{"formula": "amorphous SiO₂ with 4.1 OH groups/nm²", "case": "O atom (in CO2; bonded to C, and to Si of the surface; accepting an H bond from O) of reacted CO2 (inserted into a surface Si-O bond), coverage 0.69 per nm²", "xc": "HSE06 ΔSCF on r²SCAN+rVV10 geometries", "remark": "not checked against measurements; one small patch, and a learned potential made the glass; the surface is metastable, as it has a lower form; other products may be lower", "core-level O 1s binding-energy shift (relative to O bonded to C in gaseous CO2) [eV]": -1.87}
{"formula": "amorphous-phase InGaZnO₄", "case": "O atom (neighbours Ga at 1.93 Å (which has 4 O), Zn at 2.01 Å (5 O), Zn at 2.06 Å (4 O), In at 2.23 Å (6 O); 3.59 Å from the defect) at an O vacancy (charge +2; the missing O was bonded to 1 In and 3 Zn; nearest metals Zn at 2.0 Å, In at 2.2 Å, Zn at 2.4 Å, Zn at 2.7 Å and Zn at 3.3 Å)", "xc": "r²SCAN ΔSCF", "remark": "not checked against measurements; a learned potential made the glass; includes a lasting rearrangement of the glass; without the cell's charged background, about 0.2 eV higher per unit of positive charge", "core-level O 1s binding-energy shift (relative to its element's mean in the defect-free film) [eV]": 0.35}
{"formula": "SiO₂-covered Si(110)", "case": "O atom (bonded to 1 H at 0.99 Å and 2 Si at 1.74 to 1.75 Å; bonded to the added H; 3.5 Å into the amorphous SiO2 from the interface) at interstitial H (charge +1; 4.3 Å into the amorphous SiO2 from the interface) in a stack", "xc": "PBEsol ΔSCF on HSE06 geometries", "remark": "atoms' shifts narrowly missed their lab check; one small model of the interface", "core-level O 1s binding-energy shift (relative to the same atom without the defect) [eV]": 3.60, "initial-state part of the O 1s shift (relative to the same atom without the defect) [eV]": 3.51, "final-state (screening) part of the O 1s shift (relative to the same atom without the defect) [eV]": 0.09}